{"compound": "orthorhombic MoGa4", "space_group": "Cmmm, #65", "method": "DFT (r2SCAN)", "formation energy per atom [eV per atom]": 0.18}
{"compound": "tetragonal MnGaSi", "space_group": "P4/mmm, #123", "method": "DFT (r2SCAN)", "maximum local moment m_max [μ_B]": 2.27, "magnetic polarization J [T]": 0.59, "unsigned degree of spin polarisation at EF [%]": 18, "energy of the lowest non-ferromagnetic order relative to the ferromagnetic state [meV per magnetic atom]": 7}
{"compound": "rhombohedral ScBe4C2N", "space_group": "R3m, #160", "method": "DFT (r2SCAN)", "shear modulus [GPa]": 200, "Young's modulus E [GPa]": 451}
{"compound": "orthorhombic MgAl2Se4", "space_group": "Cmmm, #65", "method": "r²SCAN+rVV10", "formation energy per atom [eV per atom]": -1.11}
{"compound": "BaHfWO6", "space_group": "P-1", "method": "DFT (r2SCAN)", "D_calc [g/cc]": 7.52, "crystal binding energy relative to isolated atoms [eV per atom]": 6.84}
{"compound": "triclinic gadolinium digermanate (Gd2Ge2O7)", "space_group": "P1, #1", "method": "DFT (r2SCAN)", "shear modulus [GPa]": 48, "Young's modulus E [GPa]": 126}
{"compound": "rhombohedral Zn2ZrS4", "space_group": "R-3m, #166", "method": "r²SCAN+rVV10", "atomic volume [Å³ per atom]": 21.5}
{"compound": "GaCrGeS5", "space_group": "P1", "method": "r²SCAN+rVV10", "atomic volume [Å³ per atom]": 20.7}
{"compound": "tetragonal LiMgZnCoMn2O8", "space_group": "P43, #78", "system": "element: Li", "method": "r²SCAN+U", "avg. E_bind per Li atom [eV]": 4.83, "average open-circuit voltage (OCV) for full lithium removal [V]": 4.83, "Li-induced volumetric strain with respect to the empty framework [%]": 0.0, "decomposition energy after full lithium extraction (negative if stable) [meV/atom]": 89, "strain ε_max on complete Li removal [%]": 0.0}
{"compound": "orthorhombic CuGaGeP3", "space_group": "Pnnm, #58", "method": "r²SCAN+rVV10", "computed energy gap [eV]": 0.00}
{"compound": "tetragonal KTcAs", "space_group": "P4/nmm, #129", "method": "r²SCAN+rVV10", "shear modulus [GPa]": 18, "Young's modulus E [GPa]": 44}
{"compound": "monoclinic TiP3N6", "space_group": "C2/c, #15", "method": "r²SCAN+rVV10", "remark": "the magnetic order is undecided", "energy of the lowest non-ferromagnetic order relative to the ferromagnetic state [meV per magnetic atom]": 2}
{"compound": "tetragonal Tl2CuFeGa2Te6", "space_group": "P-4m2, #115", "method": "r²SCAN+rVV10", "D_calc [g/cc]": 6.69, "decomposition energy ΔEd (compound minus competing phases) [meV/atom]": 66, "crystal binding energy relative to isolated atoms [eV per atom]": 3.18}
{"compound": "cubic MgPt", "space_group": "P213, #198", "method": "DFT (r2SCAN)", "D_calc [g/cc]": 11.36, "decomposition energy ΔEd (compound minus competing phases) [meV/atom]": 162, "crystal binding energy relative to isolated atoms [eV per atom]": 4.45, "density of states at the Fermi energy [per eV per atom]": 0.38}
{"compound": "tetragonal YAlB4", "space_group": "P4/mmm, #123", "method": "DFT (r2SCAN)", "bulk modulus [GPa]": 169}
{"compound": "ScCo2Tl", "space_group": "Pmma", "system": "double counting: fixed, kelvin: 600", "method": "PBEsol+DMFT at 600 K with a fixed double counting", "share of the density of states projected onto magnetic ions at the poorer gap edge in dynamical mean-field theory (0 if there is no gap or a wide band sets it) [%]": 0.00}
{"compound": "monoclinic Sn2VO6", "space_group": "P21/c, #14", "method": "r²SCAN+U+rVV10", "atomic volume [Å³ per atom]": 11.2}
{"compound": "LaAuSe", "space_group": "P63/mmc", "method": "r²SCAN+rVV10", "D_calc [g/cc]": 9.39, "crystal binding energy relative to isolated atoms [eV per atom]": 5.06, "density of states at the Fermi energy [per eV per atom]": 0.148}
{"compound": "tetragonal Li22PdTe12", "space_group": "P-4m2, #115", "method": "DFT (r2SCAN)", "computed energy gap [eV]": 0.00}
{"compound": "triclinic Ca2Fe3RuSi4", "space_group": "P1, #1", "method": "DFT (r2SCAN)", "D_calc [g/cc]": 4.74, "decomposition energy ΔEd (compound minus competing phases) [meV/atom]": 30, "crystal binding energy relative to isolated atoms [eV per atom]": 4.77, "density of states at the Fermi energy [per eV per atom]": 0.38}
{"compound": "orthorhombic Y2Ge", "space_group": "Amm2, #38", "method": "DFT (r2SCAN)", "D_calc [g/cc]": 5.19, "decomposition energy ΔEd (compound minus competing phases) [meV/atom]": 76, "crystal binding energy relative to isolated atoms [eV per atom]": 4.79, "density of states at the Fermi energy [per eV per atom]": 0.45}
{"compound": "triclinic Ga3AlO3", "space_group": "P-1, #2", "method": "DFT (r2SCAN)", "formation energy per atom [eV per atom]": -1.86}
{"compound": "Ti2CrCoAs2", "space_group": "P21/m", "method": "optB88-vdW", "D_calc [g/cc]": 7.06, "decomposition energy ΔEd (compound minus competing phases) [meV/atom]": 99, "density of states at the Fermi energy [per eV per atom]": 0.60}
{"compound": "orthorhombic RhHgCd", "space_group": "Pmmm, #47", "method": "r²SCAN+rVV10", "D_calc [g/cc]": 11.18, "decomposition energy ΔEd (compound minus competing phases) [meV/atom]": -2, "crystal binding energy relative to isolated atoms [eV per atom]": 2.75, "density of states at the Fermi energy [per eV per atom]": 0.30}
{"compound": "monoclinic B3O3N", "space_group": "Cm, #8", "method": "derived from diffusion Monte Carlo on cohesion (with LDA's fixed nodes) and from the RPA on formation and cohesion (on r²SCAN's orbitals)", "cohesive energy missed by the RPA [eV per atom]": 0.40}
{"compound": "Y2Mg4C3Se", "space_group": "P21/c", "method": "DFT (r2SCAN)", "formation energy per atom [eV per atom]": -0.51}
{"compound": "NaMoSi2O6", "space_group": "C2/c", "system": "(11-1) surface", "method": "DFT (r2SCAN)", "E_surf [J m⁻²]": 1.17}
{"compound": "hexagonal TaFe6P4", "space_group": "P-6m2, #187", "method": "DFT (r2SCAN)", "D_calc [g/cc]": 8.30, "decomposition energy ΔEd (compound minus competing phases) [meV/atom]": 88, "crystal binding energy relative to isolated atoms [eV per atom]": 4.87, "density of states at the Fermi energy [per eV per atom]": 0.54}
{"compound": "orthorhombic SrAg3GaSe4", "space_group": "Pnma, #62", "method": "DFT (r2SCAN)", "D_calc [g/cc]": 5.77, "decomposition energy ΔEd (compound minus competing phases) [meV/atom]": 58, "crystal binding energy relative to isolated atoms [eV per atom]": 3.35}
{"compound": "Zn2GaAsN4", "space_group": "I-42m", "method": "DFT (r2SCAN)", "D_calc [g/cc]": 6.07, "decomposition energy ΔEd (compound minus competing phases) [meV/atom]": 31, "crystal binding energy relative to isolated atoms [eV per atom]": 3.70}
{"compound": "Mn3SiBi2", "space_group": "P-6m2", "method": "r²SCAN+rVV10", "maximum local moment m_max [μ_B]": 3.50, "magnetic polarization J [T]": 0.00, "unsigned degree of spin polarisation at EF [%]": 0.00, "energy of the lowest non-ferromagnetic order relative to the ferromagnetic state [meV per magnetic atom]": -76}
{"compound": "Cu2MoO5", "space_group": "C2/c", "method": "DFT (r2SCAN)", "shear modulus [GPa]": 19, "Young's modulus E [GPa]": 54}